Within LC-ωPBE, GeBiSbTe4 (space group Cm) (remark: doubtful: it includes the strain energy of another functional's geometry) is found to have a mixing enthalpy with respect to R3m GeSb2Te4 and R3m GeBi2Te4 of -7.747 meV/atom.